Simulation summary

formula  symmetry  functional  result
Sr5AlI5  C2/m  r2SCAN+rVV10  formation energy -1.37 eV/atom
MAX-phase Mn2GaC  -  r2SCAN meta-GGA  quadrupole coupling size (Ga) 41.0 MHz; highest NQR line (Ga) 20.5 MHz; field gradient Vzz (C) 0.46 ×10²¹ V/m²; field gradient's asymmetry (C) 0.00
NaGaSbH  P3m1  r2SCAN meta-GGA  hole mass (in the ab plane) 0.26 m_e; hole mass (along c) 8.8 m_e
Y2CoGeO6  P21/c  r2SCAN+U  elastic constant (C11) 297 GPa; elastic constant (C12) 140 GPa; elastic constant (C13) 128 GPa; elastic constant (C22) 304 GPa; elastic constant (C23) 150 GPa; elastic constant (C33) 273 GPa
Rh2Ge  Pnma  r2SCAN meta-GGA  interband ε2 (3 eV) 14; interband ε2 (5 eV) 8.3
RbLi6TaO6  R-3m  r2SCAN meta-GGA  volume 10.1 Å³/atom
NbW3Mo8  Cmmm  r2SCAN meta-GGA  width of hyperbolic range 0.00 eV; mean interband ε2 from 800 to 2500 nm 24
Y2Cu2Sn3  Cmcm  r2SCAN meta-GGA  nearest neighbours (Cu–Sn) 2.62 Å; nearest neighbours (Y–Cu) 2.97 Å; nearest neighbours (Y–Sn) 3.13 Å
FeGe2F6  C2/c  r2SCAN+U+rVV10 shifted to the HSE06 gap  refractive index at long wavelengths 1.90; electronic permittivity 3.59; refractive index at 589 nm 2.13; birefringence at long wavelengths 0.428; birefringence at 589 nm 0.870; onset of direct absorption at 1 per μm 2.30 eV
InGaMoO6  P4_2nm  HSE06 hybrid DFT  calculated least direct gap 2.43 eV; calculated band gap with spin-orbit coupling 2.43 eV
Ag2SeF6  C2/m  r2SCAN shifted to the HSE06 gap  onset of direct absorption at 1 per μm 4.55 eV; calculated onset above band gap 0.63 eV; onset of direct absorption at 10 per μm 4.71 eV; direct absorption at 589 nm 0.00 per μm; efficiency of an ideal solar cell 0.5 μm thick by direct absorption 0.0 %
C6H8BaO10S2  P-1  r2SCAN+rVV10 shifted to the HSE06 gap  refractive index at long wavelengths 1.72; electronic permittivity 2.97; refractive index at 589 nm 1.76; birefringence at long wavelengths 0.227; birefringence at 589 nm 0.262; Abbe number 27